At the DFT (r2SCAN) level, Li2SrCr2Se5 in No. 1 shows a ρ_calc of 4.59 g/cc, an E_hull (compound itself excluded from the hull) of 38 meV per atom and a cohesion energy of 3.79 eV per atom.
At the DFT (r2SCAN) level, Y9C in No. 166 (non-spin-polarized) shows a ρ_calc of 4.39 g/cc, a cohesion energy of 4.51 eV per atom and a D(EF) of 1.631 per eV per atom.
At the r²SCAN+rVV10 level, Al2HfTe5 in No. 187 shows a ρ_calc of 5.75 g/cc, an E_hull (compound itself excluded from the hull) of 178 meV per atom, a cohesion energy of 3.86 eV per atom and a D(EF) of 0.35 per eV per atom.
According to DFT (r2SCAN), Ti3W2B4C3 in P-6m2 has a ρ_calc of 8.70 g/cc, a cohesion energy of 7.20 eV per atom and a D(EF) of 0.31 per eV per atom.
According to DFT (r2SCAN), V2Mo2C3 in No. 12 has a ρ_calc of 7.40 g/cc, an E_hull (compound itself excluded from the hull) of 63 meV per atom, a cohesion energy of 6.56 eV per atom and a D(EF) of 0.50 per eV per atom.
At the DFT (r2SCAN) level, Rh3F4 in No. 148 shows a ρ_calc of 6.60 g/cc, an E_hull (compound itself excluded from the hull) of 381 meV per atom and a cohesion energy of 3.83 eV per atom.
According to DFT (r2SCAN), HfAl in No. 123 has a ρ_calc of 9.17 g/cc, a cohesion energy of 5.37 eV per atom and a D(EF) of 0.649 per eV per atom. As measured, HfAl (Bf type, Cmcm) has a density of 9.07 g/cm³ (powder, X-ray density from cell).
At the r²SCAN+rVV10 level, TaCo2As3 in P-6m2 shows a ρ_calc of 9.54 g/cc, an E_hull (compound itself excluded from the hull) of 358 meV per atom, a cohesion energy of 4.62 eV per atom and a D(EF) of 0.74 per eV per atom.